First-principles data

NiFe (space group P-6m2), (11-20) face, thickness t = 4.9 Å by r2SCAN → net spin moment 1.89 μ_B/atom
CoTi (space group Pm-3m) by PBE (remark: doubtful: the run may have ended in a false, metastable or unconverged electronic or spin state) → net spin moment 0.00 μ_B/atom
L10 iron palladium (space group P4/mmm), (110) face, thickness t = 9.6 Å by PBE → net spin moment 1.70 μ_B/atom
Al$_{2}$MnCu (space group P4/mmm) by optB88-vdW → net spin moment 0.54 μ_B/atom
iron orthotantalate (space group P2$_{1}$/c), (001) face, thickness t = 7.6 Å by r2SCAN (remark: not the ground state) → net spin moment 0.83 μ_B/atom
RhCo$_{2}$ (space group P-3m1), (10-10) face, thickness t = 8.9 Å by r2SCAN → net spin moment 1.49 μ_B/atom
manganese(II) molybdate (space group P2/c), (001) face, thickness t = 4.7 Å by PBE (remark: not the ground state) → net spin moment 0.67 μ_B/atom
Fe$_{2}$Ni$_{3}$, (100)-oriented film, ~7 Å thick ({211} of the parent cubic lattice), outermost Ni replaced by Pt by r2SCAN → net spin moment 1.58 μ_B/atom